When interstitial O at the Σ5 (210)[001] symmetric tilt grain boundary in fcc Cu (one O atom per 0.14 nm² of boundary, pulled along its normal at 0 K with the lateral lattice held, 30-site bicrystal 3.6 Å across at its narrowest with boundaries 12 Å apart, strain counted from the clean bicrystal's length, tension positive) is calculated with GGA-PBEsol, the tensile stress at 0% strain is -5.8 GPa, the tensile stress at 3% strain is 1.2 GPa and the tensile stress at 6% strain is 6.6 GPa.
We ran RPBE on B_i at the Σ3(111)[1$\bar{1}$0] STGB in bcc W (one B atom per 0.17 nm² of boundary, pulled along its normal at 0 K with the lateral lattice held, 30-site bicrystal 4.5 Å across at its narrowest with boundaries 14 Å apart, strain counted from the clean bicrystal's length, tension positive) (remark: not fully relaxed) and found that its tensile stress at 24.75% strain is 28.6 GPa, its tensile stress at 25.5% strain is 28.9 GPa and its tensile stress at 27% strain is 28.5 GPa.
We ran r²SCAN on a perfect crystal of bcc Mo (pulled normal to (310) at 0 K with the lateral lattice held and no shear, in its smallest cell, which allows no slip, tension positive) and found that its tensile stress at 30% strain is 42.2 GPa, its tensile stress at 33% strain is 41.9 GPa and its tensile stress at 36% strain is 41.6 GPa.